Calculated properties

Compound  Space group  Method  Theoretical bandgap energy [eV]  lab value
LaAg4Zn  Cmmm  HSE06  0.0  -
Se  Cmme  HSE06+D3  1.4  Se (phase not stated): band gap 1.85 eV (298 K, indirect)